First-principles data

According to r2SCAN, the Hf2N2Se(11-20) surface (P63/mmc) (film 5.4 angstroms in thickness) has an electron affinity of 4.79 eV.

According to PBEsol, the point defect Zn_Bi in SrBi2O6 (P-31m) (1 of 6 replaced) has a total spin moment per cell of 3 μB and a largest local spin magnetic moment μ_spin of 0.348 μB.